| formula | symmetry | system | functional | computed widest gap near the Fermi level [eV] | computed gap between filled and empty levels [eV] |
|---|---|---|---|---|---|
| MgZn4S4Se | Cm | neutral S monovacancy (site 4 of 4), periodic cell with 30 atoms | PBE0@PBE | 3.230 | 3.230 |